Simulation summary

Formula  Symmetry  Method  Result
CeIClF  R3m  r2SCAN+rVV10  minimum Ce–F interatomic distance 2.42 Å; minimum Cl–F interatomic distance 2.95 Å; minimum Ce–I interatomic distance 3.30 Å
Ni2CoGe  I4/mmm  r²SCAN  CIE 1976 lightness 83; a* (CIELAB colour) 1; CIELAB b* (+ yellow, − blue) 6; chroma C* 6
La4CuMn3O12  P-1  r2SCAN+U  electric field gradient (EFG) Vzz at copper nuclei -17.2 ×10²¹ V/m²; Cu quadrupolar asymmetry parameter ηQ 0.90; size of the Cu NMR quadrupolar coupling CQ 91.4 MHz; highest NQR transition frequency for Cu 51.5 MHz
Li2CuI3  Cc  r2SCAN+rVV10  average Bader charge of Li 0.89 e; average Bader charge of Cu 0.39 e; average Bader charge of I -0.72 e